DFT results

Formula & Space group & System & Functional & Average lattice thermal conductivity at 300 K for a grain size of 20 nm (BTE, machine-learning potential) [W m⁻¹ K⁻¹] \\
\hline
CdGeN2 & I-42d & temperature: 300, grain: 20 & Boltzmann equation in PET-MAD, on a structure that the potential relaxed and DFT didn't & 4.24 \\
ZnGeP2 & P-4m2 & temperature: 300, grain: 20 & Boltzmann equation in PET-MAD, on a structure that the potential relaxed and DFT didn't & 6.00 \\